Simulation summary

RPBE//rev-vdW-DF2 run on reaction Ni(dmap)2* → Ni(dmap)* + dmap* on Ni/Si-terminated NiSi(111) precovered with 1.3 dmap per nm², 1.54 nm² cell, dmap: 1-dimethylamino-2-propoxide (remark: an earlier saddle may be higher) finished: intrinsic activation energy of the surface step, from the adsorbed reactant = 0.52 eV, apparent activation barrier, referenced to the gas-phase reactant = -1.65 eV, change in transition-state energy from the clean surface, with both energies relative to the gas = 0.91 eV
r²SCAN+rVV10 run on perovskite SrZrO3 with 1 Y for Zr and 1 F for O in 8 formula units, lowest arrangement found, stress-free, space group P1, pseudocubic axes a ≤ b ≤ c (remark: this method missed its lab check; the cell is polar, so this may be a frozen ferroelectric's response) finished: wavenumber of the soft transverse optical phonon polarised along a = 206 cm-1, soft-mode frequency along the b axis = 216 cm-1, frequency of the c-polarised soft phonon = 211 cm-1, fraction of the a-axis ionic permittivity due to the soft mode = 0.21, ratio of the soft-mode dielectric strength to the ionic permittivity along b = 0.18, fraction of the c-axis ionic permittivity due to the soft mode = 0.19
rev-vdW-DF2 run on surface step WOF4* + Si* → WOF3* + SiF* on the Si-terminated tetragonal WSi2(112) surface carrying 14.5 preadsorbed Si per nm², lateral cell area: 1.24 nm² (remark: this method missed its lab check on clean surfaces' barriers; the surface itself rearranges; the layer rearranges into a higher form than its reference, and a lower one may exist; the search may have missed a lower arrangement of the layer; the clean surface was searched harder than the layer; it binds differently on the clean surface) finished: change in transition-state energy from the clean surface, with both energies relative to the gas = 0.48 eV
RPBE ΔSCF on r²SCAN+rVV10 geometries run on bare Rh(111), C atom (in a molecule with no bond to the surface; bonded to 3 H and C; one of 4 alike) of intact adsorbed SiH3(NiPr2), coverage 1.01 per nm² (remark: not checked against measurements; at best metastable, as a reacted form is lower) finished: C 1s CLS (reference: C bonded to 3 H and C in SiH3(NiPr2) gas, adsorbate-free surface WF added) = -1.28 eV
HSE06 run on ordered Hf0.5Zr0.5O2 (space group Pc, #7), strontium-vacancy pair (Sr_Hf–Va_O), polar orthorhombic phase, Hf and Zr in alternate (001) planes, charge +1, spin 1/2, on the O site with 2 Hf and 1 Zr at a mean 2.11 Å, about C1 symmetry, nucleus: O with 1 Hf at 2.11 Å, 2 Zr at 2.17 to 2.18 Å and 1 Sr at 2.72 Å, 2.67 Å from the atom with the most spin (remark: this charge is never the stable one) finished: smallest-magnitude principal value of the ¹⁷O hyperfine tensor = -1.84 MHz, ¹⁷O principal hyperfine coupling constant (middle by magnitude) = -2.02 MHz, oxygen-17 hyperfine interaction tensor eigenvalue farthest from zero = -11.6 MHz, core contribution to the ¹⁷O Fermi contact term = 2.52 MHz
LAK with a full core hole on r²SCAN geometries run on a-In–Ga–Zn–O with cation ratio In:Ga:Zn = 3:2:1, O atom (neighbours Ga at 1.83 Å (which has 4 O), Zn at 2.06 Å (4 O), In at 2.14 Å (5 O), Zn at 2.16 Å (5 O); 2.58 Å from the defect) at an O vacancy (charge +2; the missing O was bonded to 2 In and 1 Ga; nearest metals In at 2.2 Å, Ga at 2.3 Å, In at 2.6 Å, In at 3.0 Å and Ga at 3.4 Å), spectrum broadened by 1 eV, photon energies calibrated using the experimental ZnO peak (remark: not checked against measurements; a learned potential made the glass) finished: height of the only peak in the O K-edge absorption cross-section = 1.04 Mb
r²SCAN+rVV10//rev-vdW-DF2 run on CH3 adsorbed on Ru(10-15) precovered with 8.9 O per nm², 1.35 nm² cell (remark: the same calculation in rev-vdW-DF2 missed its lab check on clean surfaces; the layer rearranges into a higher form than its reference, and a lower one may exist; the search may have missed a lower arrangement of the layer) finished: ΔE_ads (negative for stable adsorption) = -2.00 eV, change in adsorption energy relative to the clean surface (positive = weaker binding) = 0.60 eV
r²SCAN run on non-crystalline Ga-Zn oxide of metal composition Ga:Zn = 1:1, Ga atom (bonded to 5 O; 2.83 Å from the defect) at an O vacancy with one H 4.0 Å away (charge -1; as H on metal; the missing O was bonded to 2 Ga and 2 Zn; the metals nearest to the vacant site are Ga at 1.3 Å, Zn at 1.8 Å, Zn at 2.1 Å, Zn at 3.2 Å and Zn at 3.4 Å) (remark: not checked against measurements; a learned potential made the glass; metals trap two of the electrons; without the cell's charged background, about 0.2 eV higher per unit of positive charge; with the core hole its sign may differ) finished: Ga 1s binding energy shift in the initial-state approximation, relative to the Ga mean in the pristine film = 0.30 eV, initial-state ΔBE(Ga 1s) vs. the same atom without the defect = 0.16 eV
PBE0-D3(BJ)//ωB97X-D3(BJ) run on gas-phase proton-transfer reaction SiH3Br + H2 → SiH4 + HBr finished: ΔH of reaction at 298 K = 71.9 kJ mol⁻¹
HSE06 on r²SCAN+rVV10 geometries run on GaN with dual cation substitution by Ca (8.33%) and Zr (8.33%) in the layered-hexagonal (h-BN-type) phase, layers held planar, -2% biaxial strain relative to the wurtzite phase's (0001) plane, one Ga40Ca4Zr4N48 SQS cell (remark: not checked against measurements) finished: ΔE relative to the wurtzite film = 523.5 meV per formula unit
r²SCAN+rVV10 run on α-cristobalite SiO2(101) with 4.9 single silanols per nm², reaction O-Co(C5H5)* + MeOH → O-Co(OMe)* + CpH (co-reactant's ligand exchange; following O-H* + CoCp2 → O-Co(C5H5)* + CpH; the grafted Co is bonded to one O and one OH of the surface), 1.63 nm² cell (remark: its electronic state is in doubt; the reference surface isn't in its lowest form; the reference surface relaxed to a lower form) finished: zero-point energy correction to the activation energy from the adsorbed state = -0.18 eV, ZPE correction to the adsorption energy of the unreacted adsorbed state = 0.10 eV
HSE06 run on ordered Mg0.125Zn0.875Se (space group F-43m, #216), gallium incorporated on the zinc sublattice (Ga_Zn), ordered alloy, 24g site, 4 Se nearest neighbours at a mean 2.46 Å, elemental reservoirs (remark: not checked against measurements) finished: formation energy with the Fermi level at midgap = 0.35 eV, preferred defect charge q with the electron chemical potential at mid-gap = 1 e, E_form at the VBM (q = +1) = -0.90 eV
HSE06 run on diamond-cubic germanium (space group Fd-3m, #227), carbon-sulfur pair (C_Ge–S_Ge), minimum-energy configuration at every charge state finished: Fermi level above EV at which the stable charge state changes between +1 and 0, for a hydrostatic volume change of -1.5% = 0.230 eV, Fermi level above EV at which the stable charge state changes between +1 and 0, for a hydrostatic volume change of +1.5% = 0.245 eV, charge transition level ε(+1/0) relative to the VBM at -2% biaxial strain in the (001) plane, most favorable defect orientation = 0.118 eV, charge transition level ε(+1/0) relative to the VBM at +2% biaxial strain in the (001) plane, most favorable defect orientation = 0.067 eV, (+1/0) charge transition level above the VBM at -1% strain under uniaxial stress along [110], most favorable defect orientation = 0.161 eV, (+1/0) charge transition level above the VBM at +1% strain under uniaxial stress along [110], most favorable defect orientation = 0.193 eV
LDA on r²SCAN+rVV10 geometries run on short-circuited CoSi2/o-Hf0.5Zr0.5O2/CoSi2 heterostructure (polar Pca2_1 phase, Si-terminated electrodes, all layers (001)-oriented), 8 cation planes thick, ordered alloy, fluorite-type CoSi2 strained to fit the film, abrupt single-domain model, polarization counted from cubic fluorite, with 1/2 O removed for each outermost cation at its top interface, at the bottom electrode (remark: the same calculation in r2SCAN+rVV10 missed its lab check; the electrode is strained by up to 5.1%; includes any change in the interface's bonding) finished: ΔΦB for electrons (P away from electrode − P toward electrode) = -0.13 eV
r²SCAN run on titanium monosilicide (TiSi) (space group Pnma, #62), I_i diffusion, at rest I takes a site of Si and pushes that atom out, at the highest saddle for diffusion along [100], I next to 6 Ti and 3 Si, host Si/Ti displaced off the lattice sites finished: closest I-Ti contact = 2.49 Å, closest I-Si contact = 2.84 Å, d(I–V_Si) with the vacancy at the nearest ideal Si site = 0.43 Å, d(I–nearest vacant Ti site) = 3.1 Å
rev-vdW-DF2 run on iodine adatom on the aluminum-terminated Ni2Al3(10-11) surface finished: smallest bond length between I of the adsorbate and Al of the surface = 2.83 Å